DFT results

Compound & System & Theory & Remark & Result \\
\hline
amorphous indium zinc oxide with an atomic In:Zn ratio of 1:1 & O atom (bonded to 3 In; 2.49 Å from the defect) at an O vacancy (charge +2; the missing O was bonded to 4 In; nearest metals In at 2.3 Å, In at 2.5 Å, In at 2.7 Å, In at 2.8 Å and Zn at 3.1 Å) & DFT (r2SCAN) & such values missed their lab check; a learned potential made the glass; includes a lasting rearrangement of the glass & ¹⁷O quadrupolar coupling constant C_Q 6.08 MHz; asymmetry parameter η of the electric field gradient tensor 0.44 \\
amorphous indium gallium zinc oxide with an atomic ratio of In:Ga:Zn = 1:1:2 & O atom (neighbours Ga at 1.85 Å (which has 4 O), Zn at 1.90 Å (4 O), Ga at 1.93 Å (3 O); 3.07 Å from the defect) at an O vacancy (charge 0; the missing O was bonded to 1 Ga and 2 Zn; nearest metals Zn at 1.6 Å, Ga at 1.6 Å, Zn at 2.1 Å, Zn at 3.3 Å and Ga at 3.3 Å) & DFT (r2SCAN) & such values missed their lab check; a learned potential made the glass; includes a lasting rearrangement of the glass & ¹⁷O quadrupolar coupling constant C_Q 5.05 MHz; asymmetry parameter η of the electric field gradient tensor 0.27 \\
amorphous In$_{2}$O$_{3}$ & O atom (bonded to 4 In; 3.10 Å from the defect) at an O vacancy (charge +2; the missing O was bonded to 3 In; nearest metals In at 2.2 Å, In at 2.3 Å, In at 2.4 Å, In at 3.1 Å and In at 3.2 Å) & HSE06 on r2SCAN geometries & such values missed their lab check; a learned potential made the glass & ¹⁷O quadrupolar coupling constant C_Q -2.73 MHz \\
amorphous indium zinc oxide with an atomic In:Zn ratio of 1:5 & O atom (bonded to 1 In and 3 Zn; 3.55 Å from the defect) at an O vacancy holding one H (charge +1; as H on metal; the missing O was bonded to 2 In and 1 Zn; nearest metals Zn at 2.0 Å, In at 2.1 Å, In at 2.5 Å, Zn at 2.8 Å and Zn at 3.2 Å) & HSE06 on r2SCAN geometries & such values missed their lab check; a learned potential made the glass & ¹⁷O quadrupolar coupling constant C_Q 1.16 MHz \\
amorphous indium gallium zinc oxide with an atomic ratio of In:Ga:Zn = 2:3:1 & O atom (bonded to 3 In and 1 Zn at 1.98 to 2.33 Å), quenched structure 8, no defects & HSE06 on r2SCAN geometries & such values missed their lab check; a learned potential made the glass & ¹⁷O quadrupolar coupling constant C_Q 3.16 MHz \\
amorphous In-Ga-Zn oxide (In:Ga:Zn = 3:2:1) & O atom (bonded to 1 In and 2 Ga; 2.78 Å from the defect) at an O vacancy holding two H (charge +2; as one H on metal and a hydroxyl; the missing O was bonded to 2 In and 1 Ga; nearest metals In at 2.0 Å, In at 2.1 Å, Ga at 2.8 Å, Ga at 3.0 Å and Ga at 3.4 Å) & LAK on r2SCAN geometries & such values missed their lab check; a learned potential made the glass & ¹⁷O quadrupolar coupling constant C_Q 4.78 MHz \\
amorphous indium gallium zinc oxide with an atomic ratio of In:Ga:Zn = 1:3:6 & O atom (neighbours Zn at 1.95 Å (which has 4 O), Zn at 1.97 Å (4 O), In at 2.14 Å (5 O), In at 2.28 Å (4 O); 3.15 Å from the defect) at an O vacancy (charge 0; the missing O was bonded to 3 In and 1 Zn; nearest metals In at 2.0 Å, Zn at 2.4 Å, In at 2.5 Å, In at 2.5 Å and In at 3.0 Å) & LAK on r2SCAN geometries & such values missed their lab check; a learned potential made the glass; it may ionize in a larger cell & ¹⁷O quadrupolar coupling constant C_Q 2.06 MHz; asymmetry parameter η of the electric field gradient tensor 0.45 \\
amorphous In-Zn oxide (In:Zn = 1:2) & O atom (bonded to 2 In and 2 Zn at 1.99 to 2.20 Å), defect-free, quenched sample 5 & DFT (r2SCAN) & such values missed their lab check; a learned potential made the glass & ¹⁷O quadrupolar coupling constant C_Q -2.01 MHz; asymmetry parameter η of the electric field gradient tensor 0.81 \\
amorphous indium zinc oxide with an atomic In:Zn ratio of 5:1 & O atom (bonded to 4 In at 2.09 to 2.49 Å) (the higher in coupling of 2 such), quenched structure 3, no defects & DFT (r2SCAN) & such values missed their lab check; a learned potential made the glass & ¹⁷O quadrupolar coupling constant C_Q 1.66 MHz; asymmetry parameter η of the electric field gradient tensor 0.16 \\
amorphous In-Ga-Zn oxide (In:Ga:Zn = 1:4:1) & O atom (bonded to 2 Ga and 1 Zn at 1.80 to 1.94 Å), defect-free, quenched sample 6 & DFT (r2SCAN) & such values missed their lab check; a learned potential made the glass & ¹⁷O quadrupolar coupling constant C_Q 4.35 MHz; asymmetry parameter η of the electric field gradient tensor 0.78 \\
amorphous In-Ga-Zn oxide (In:Ga:Zn = 1:1:4) & O atom (bonded to 1 In, 1 Ga and 1 Zn; to 1 In, 2 Ga and 1 Zn without the defect; 2.95 Å from the defect) at interstitial H (charge +1; as a hydroxyl; nearest metals Zn at 2.4 Å, Ga at 2.4 Å, Zn at 2.6 Å, In at 2.7 Å and Ga at 3.3 Å) & HSE06 on r2SCAN geometries & such values missed their lab check; a learned potential made the glass; includes a lasting rearrangement of the glass & ¹⁷O quadrupolar coupling constant C_Q 4.51 MHz \\
amorphous gallium zinc oxide with an atomic Ga:Zn ratio of 1:5 & O atom (bonded to 1 Ga and 2 Zn; 3.59 Å from the defect) at interstitial H (charge -1; as H on metal; nearest metals Zn at 1.7 Å, Zn at 1.8 Å, Zn at 2.8 Å, Zn at 3.3 Å and Zn at 3.4 Å) & LAK on r2SCAN geometries & such values missed their lab check; a learned potential made the glass; usually not the lowest form at this charge & ¹⁷O quadrupolar coupling constant C_Q 4.02 MHz \\
amorphous indium gallium oxide with an atomic In:Ga ratio of 1:2 & O atom (bonded to 3 In; 4.00 Å from the defect) at interstitial H (charge -1; as H on metal; nearest metals Ga at 1.7 Å, In at 1.9 Å, Ga at 3.1 Å, Ga at 3.2 Å and In at 3.2 Å) & HSE06 on r2SCAN geometries & such values missed their lab check; a learned potential made the glass; usually not the lowest form at this charge; includes a lasting rearrangement of the glass & ¹⁷O quadrupolar coupling constant C_Q 3.53 MHz \\
amorphous indium gallium zinc oxide with an atomic ratio of In:Ga:Zn = 2:1:3 & O atom (bonded to 1 In and 2 Zn; to 1 In and 3 Zn without the defect; 1.97 Å from the defect) at interstitial H (charge -1; as a hydroxyl; nearest metals Zn at 2.5 Å, In at 2.7 Å, Zn at 2.7 Å, Zn at 2.8 Å and In at 3.1 Å) & LAK on r2SCAN geometries & such values missed their lab check; a learned potential made the glass; metals trap two of the electrons, and in HSE06 such forms are almost never as stable as charge +1; includes a lasting rearrangement of the glass & ¹⁷O quadrupolar coupling constant C_Q 3.45 MHz \\
amorphous indium gallium oxide with an atomic In:Ga ratio of 1:5 & O atom (bonded to 1 In and 1 Ga at 1.79 to 2.06 Å), quenched structure 4, no defects & DFT (r2SCAN) & such values missed their lab check; a learned potential made the glass & ¹⁷O quadrupolar coupling constant C_Q 5.54 MHz; asymmetry parameter η of the electric field gradient tensor 0.29 \\
amorphous gallium zinc oxide with an atomic Ga:Zn ratio of 2:1 & O atom (bonded to 2 Ga and 1 Zn; 3.51 Å from the defect) at interstitial H (charge +1; as a hydroxyl; nearest metals Zn at 2.4 Å, Ga at 2.5 Å, Ga at 2.8 Å, Ga at 2.8 Å and Ga at 2.9 Å) & DFT (r2SCAN) & such values missed their lab check; a learned potential made the glass; includes a lasting rearrangement of the glass & ¹⁷O quadrupolar coupling constant C_Q 2.19 MHz; asymmetry parameter η of the electric field gradient tensor 0.59 \\
amorphous indium gallium zinc oxide with an atomic ratio of In:Ga:Zn = 10:1:1 & O atom (bonded to 3 In and 1 Zn at 1.98 to 2.22 Å), quenched structure 7, no defects & HSE06 on r2SCAN geometries & such values missed their lab check; a learned potential made the glass & ¹⁷O quadrupolar coupling constant C_Q 1.13 MHz \\
amorphous In-Ga-Zn oxide (In:Ga:Zn = 2:1:2) & O atom (bonded to 1 In, 1 Ga and 1 Zn; to 2 In, 1 Ga and 1 Zn without the defect; 2.29 Å from the defect) at an O vacancy (charge +2; the missing O was bonded to 2 In, 1 Ga and 1 Zn; nearest metals Zn at 2.0 Å, Ga at 2.5 Å, In at 2.6 Å, In at 2.7 Å and Ga at 2.8 Å) & LAK on r2SCAN geometries & such values missed their lab check; a learned potential made the glass & ¹⁷O quadrupolar coupling constant C_Q 3.90 MHz \\
amorphous Ga$_{2}$O$_{3}$ & O atom (bonded to 3 Ga at 1.85 to 1.97 Å), quenched structure 6, no defects & HSE06 on r2SCAN geometries & such values missed their lab check; a learned potential made the glass; the sign means little, as η is near 1 & ¹⁷O quadrupolar coupling constant C_Q 3.95 MHz \\
amorphous indium gallium zinc oxide with an atomic ratio of In:Ga:Zn = 3:1:1 & O atom (bonded to 1 In, 1 Ga and 1 Zn; 2.81 Å from the defect) at an O vacancy (charge 0; the missing O was bonded to 2 In and 2 Zn; nearest metals Zn at 1.5 Å, In at 1.9 Å, In at 2.3 Å, Zn at 2.3 Å and Zn at 3.5 Å) & HSE06 on r2SCAN geometries & such values missed their lab check; a learned potential made the glass; it may ionize in a larger cell; the sign means little, as η is near 1 & ¹⁷O quadrupolar coupling constant C_Q -3.09 MHz \\
amorphous indium zinc oxide with an atomic In:Zn ratio of 2:1 & O atom (bonded to 3 In; 3.04 Å from the defect) at an O vacancy (charge 0; the missing O was bonded to 3 In; nearest metals In at 1.7 Å, In at 2.1 Å, In at 3.4 Å, In at 3.6 Å and In at 3.8 Å) & DFT (r2SCAN) & such values missed their lab check; a learned potential made the glass; it may ionize in a larger cell & ¹⁷O quadrupolar coupling constant C_Q 5.48 MHz; asymmetry parameter η of the electric field gradient tensor 0.44 \\
amorphous indium gallium zinc oxide with an atomic ratio of In:Ga:Zn = 5:1:6 & O atom (bonded to 3 In and 1 Zn; 3.21 Å from the defect) at an O vacancy (charge +2; the missing O was bonded to 1 In and 3 Zn; nearest metals Zn at 2.2 Å, In at 2.3 Å, Zn at 2.3 Å, Zn at 2.9 Å and Zn at 3.7 Å) & HSE06 on r2SCAN geometries & such values missed their lab check; a learned potential made the glass; includes a lasting rearrangement of the glass & ¹⁷O quadrupolar coupling constant C_Q -1.58 MHz \\
amorphous gallium zinc oxide with an atomic Ga:Zn ratio of 1:1 & O atom (bonded to 1 Ga and 2 Zn; 3.42 Å from the defect) at an O vacancy holding one H (charge +1; as H on metal; the missing O was bonded to 1 Ga and 3 Zn; nearest metals Ga at 1.9 Å, Zn at 2.1 Å, Zn at 2.7 Å, Ga at 2.8 Å and Zn at 3.1 Å) & DFT (r2SCAN) & such values missed their lab check; a learned potential made the glass & ¹⁷O quadrupolar coupling constant C_Q 4.85 MHz; asymmetry parameter η of the electric field gradient tensor 0.24 \\
amorphous indium zinc oxide with an atomic In:Zn ratio of 1:3 & O atom (bonded to 1 In and 3 Zn; 3.52 Å from the defect) at interstitial H (charge -1; as a hydroxyl; nearest metals Zn at 2.5 Å, Zn at 2.6 Å, Zn at 2.7 Å, Zn at 2.7 Å and Zn at 2.8 Å) & HSE06 on r2SCAN geometries & such values missed their lab check; a learned potential made the glass; it may ionize in a larger cell; metals trap two of the electrons, and in HSE06 such forms are almost never as stable as charge +1; includes a lasting rearrangement of the glass & ¹⁷O quadrupolar coupling constant C_Q -1.81 MHz \\